Computed values

Crystal; System; Functional; Remark; Initial-state O 1s binding-energy shift (relative to its element's mean in the defect-free film) [eV]; Initial-state O 1s binding-energy shift (relative to the same atom without the defect) [eV]
InGaZnO4 in a low-density amorphous state at 5.24 g/cm³; "O atom (bonded to 1 In and 2 Ga; 3.81 Å from the defect) at interstitial H (charge -1; as a hydroxyl; nearest metals Zn at 2.7 Å, In at 2.7 Å, Ga at 3.0 Å, Ga at 3.1 Å and In at 3.2 Å)"; DFT-r2SCAN; "not checked against measurements; a learned potential made the glass; metals trap two of the electrons, and in HSE06 such forms are almost never as stable as charge +1; includes a lasting rearrangement of the glass; without the cell's charged background, about 0.2 eV higher per unit of positive charge; with the core hole its sign may differ"; 0.35; 0.01